formula; symmetry; case; theory; remark; result
CdS; Pmmn; point defect As_{S} (site 1 of 2), site fraction 1/12; r2SCAN+rVV10; doubtful: the moment doesn't fit the electron count, so bands are partly filled on this k-mesh; "total spin magnetic moment of the cell 0.775 μ_B; largest local magnetic moment (spin contribution) 0.236 μ_B"
Sr2ZrSnO6; P21/c; point defect In_{Sn}, site fraction 1/4; r2SCAN+rVV10; -; "total spin magnetic moment of the cell 1 μ_B; largest local magnetic moment (spin contribution) 0.134 μ_B"
Sn2Ge3SiN8; R3m; point defect V_{Sn}^{0} (4-fold site), 28 atoms/cell; SCAN+rVV10; -; "total spin magnetic moment of the cell 4.001 μ_B; largest local magnetic moment (spin contribution) 0.604 μ_B"
InGa5TeSe5; -; neutral Ga vacancy (site 4 of 5) in a sheet, 36-atom cell; SOGGA; -; "total spin magnetic moment of the cell 1 μ_B; largest local magnetic moment (spin contribution) 0.147 μ_B"
AuHS; Aem2; point defect S_{Au}^{0}, 48 atoms/cell; PBEsol; doubtful; "total spin magnetic moment of the cell 0.233 μ_B; largest local magnetic moment (spin contribution) 0.100 μ_B"
K2Li2ZrTe4; C222; point defect Nb_{Zr}, site fraction 1/4; LDA; -; "total spin magnetic moment of the cell 1 μ_B; largest local magnetic moment (spin contribution) 0.658 μ_B"
Mg2FeTaO6; R3; point defect Cl_{O} (site 1 of 2), dopant: Cl, 2.38%; r²SCAN; not the ground state; "total spin magnetic moment of the cell 34 μ_B; largest local magnetic moment (spin contribution) 3.978 μ_B"
Ba3CaRu2O9; P-3m1; -; HSE06; -; "total spin magnetic moment of the cell 12 μ_B; largest local magnetic moment (spin contribution) 1.759 μ_B"
Al8PAs5Sb2; Cm; point defect V_{Al}^{0} (site 1 of 8), 32 atoms/cell; LDA; doubtful; "total spin magnetic moment of the cell 0.235 μ_B; largest local magnetic moment (spin contribution) 0.023 μ_B"
Ba2NH; R3m; point defect O_{N}, site fraction 1/7; r2SCAN+D3(BJ); doubtful; "total spin magnetic moment of the cell 0.000 μ_B; largest local magnetic moment (spin contribution) 0.000 μ_B"
Zn2TiO4; P4322; point defect Co_{Zn} (6-fold site), site fraction 1/8; r2SCAN+rVV10; -; "total spin magnetic moment of the cell 3 μ_B; largest local magnetic moment (spin contribution) 2.616 μ_B"
In2TeSe; P-6m2; Zn substituting for In (next to 1 In and 3 Te), 1 in 16; HSE06+D3(BJ); doubtful; "total spin magnetic moment of the cell 0.500 μ_B; largest local magnetic moment (spin contribution) 0.061 μ_B"
Gd2Sn2O7; Fd-3m; point defect Cl_{O} (next to 4 Gd), site fraction 1/28; r²SCAN; doubtful; "total spin magnetic moment of the cell 55.78 μ_B; largest local magnetic moment (spin contribution) 6.900 μ_B"
AgCu2BiF8; I422; Fe substituting for Cu, 1 in 4; PBEsol; doubtful: the cell isn't fully relaxed; "total spin magnetic moment of the cell 7 μ_B; largest local magnetic moment (spin contribution) 3.701 μ_B"
ordered In0.25Al0.75P; R3m; point defect V_{Al}^{0} (site 1 of 3), 32 atoms/cell; HSE06; doubtful; "total spin magnetic moment of the cell 0.500 μ_B; largest local magnetic moment (spin contribution) 0.131 μ_B"
two-layer pseudowollastonite (CaSiO3); C2/c; point defect In_{Ca} (site 2 of 2), site fraction 1/6; TM; -; "total spin magnetic moment of the cell 0.998 μ_B; largest local magnetic moment (spin contribution) 0.447 μ_B"
FePS; P21/c; Si substituting for P, 25% Si; PBEsol+SOC; doubtful: the moment doesn't fit the electron count, so bands are partly filled on this k-mesh; "total spin magnetic moment of the cell 0.657 μ_B; largest local magnetic moment (spin contribution) 0.369 μ_B; maximum absolute local orbital moment 0.013 μ_B"
alpha-K3NiO2; -; point defect Ag_{Ni}, site fraction 1/4; MVS; -; "total spin magnetic moment of the cell 3 μ_B; largest local magnetic moment (spin contribution) 0.899 μ_B"
SrSnO3; Imma; Ru substituting for Sn, 1 in 6; r²SCAN; -; "total spin magnetic moment of the cell 2 μ_B; largest local magnetic moment (spin contribution) 1.463 μ_B"
Cs2LaBiSe4; P2/m; point defect Ge_{Bi}, site fraction 1/4; r²SCAN; -; "total spin magnetic moment of the cell 1 μ_B; largest local magnetic moment (spin contribution) 0.159 μ_B"
Y2I3; C2/m; point defect Ti_{Y} (9-fold site), site fraction 1/12; r2SCAN+D3(BJ); -; "total spin magnetic moment of the cell 1 μ_B; largest local magnetic moment (spin contribution) 1.724 μ_B"
ordered In0.8Al0.2N; I-4m2; point defect C_{N} (site 3 of 3), site fraction 1/25; PBEsol; -; "total spin magnetic moment of the cell 0.999 μ_B; largest local magnetic moment (spin contribution) 0.296 μ_B"
ZrMo2VS8; Imm2; point defect W_{Mo}, site fraction 1/4; HSE06+D3(BJ); -; "total spin magnetic moment of the cell 2.2 μ_B; largest local magnetic moment (spin contribution) 1.101 μ_B"
Cd6S5Se; C222; point defect V_{Cd}^{0} (next to 4 S), 24 atoms/cell; r²SCAN; doubtful: the moment doesn't fit the electron count, so bands are partly filled on this k-mesh; "total spin magnetic moment of the cell 1.698 μ_B; largest local magnetic moment (spin contribution) 0.279 μ_B"
La3MnGaSe7; P63; point defect P_{Se} (site 2 of 3), site fraction 1/28; PBEsol; not the ground state; "total spin magnetic moment of the cell 19 μ_B; largest local magnetic moment (spin contribution) 4.160 μ_B"
Ba6Ge2O; P21/c; point defect Cl_{O}, site fraction 1/4; PBEsol; doubtful: the moment doesn't fit the electron count, so bands are partly filled on this k-mesh; "total spin magnetic moment of the cell 0.744 μ_B; largest local magnetic moment (spin contribution) 0.015 μ_B"
LuAlNb2O8; P1; neutral Nb vacancy (5-fold site), 36-atom cell; r2SCAN+D3(BJ); -; "total spin magnetic moment of the cell 5 μ_B; largest local magnetic moment (spin contribution) 1.314 μ_B"
InGa3Al2N6; P3m1; point defect V_{N}^{0} (site 4 of 6), 36 atoms/cell; r²SCAN; doubtful; "total spin magnetic moment of the cell 0.125 μ_B; largest local magnetic moment (spin contribution) 0.017 μ_B"
In2Al4P5As; P3m1; point defect V_{P}^{0} (site 5 of 5), 48 atoms/cell; r²SCAN; doubtful: the moment doesn't fit the electron count, so bands are partly filled on this k-mesh; "total spin magnetic moment of the cell 0.556 μ_B; largest local magnetic moment (spin contribution) 0.053 μ_B"
BeCdZn2S4; R3m; point defect Cu_{i}^{0}, 32 atoms/cell; HSE06; doubtful; "total spin magnetic moment of the cell 0.485 μ_B; largest local magnetic moment (spin contribution) 0.068 μ_B"
tetragonal spinel GeCu2O4; -; point defect Ru_{Cu}, site fraction 1/8; PBEsol; doubtful: it relaxed to a cell whose proportions differ from the given one's by over 8%; "total spin magnetic moment of the cell 2.54 μ_B; largest local magnetic moment (spin contribution) 1.825 μ_B"
CaAl2O4; P21/m; Fe substituting for Al (site 1 of 2), 1 in 8; r²SCAN; -; "total spin magnetic moment of the cell 5 μ_B; largest local magnetic moment (spin contribution) 3.996 μ_B"